Simulation summary

With HSE06+D3(BJ), we obtain for the (11-20) surface of AgBiAsI (R3m) (12.5 Å film) (remark: doubtful: the cells may differ in a second way, such as a distortion that only some of them made, so their differences needn't come from the stated change) a theoretical band gap of 1.42 eV.
With PBE0+D3(BJ)-ATM, we obtain for ScCdInO₄(11-20) (No. 160) (d_slab = 3.4 Å) a theoretical band gap of 4.29 eV.
With PBEsol, we obtain for a sheet of Sc4Se2TeS3 a theoretical band gap of 0.32 eV.
Calculations on a (111) slab of zirconium (~10 Å thick, outermost Zr replaced by Ti) with PBEsol yield a theoretical band gap of 0.00 eV.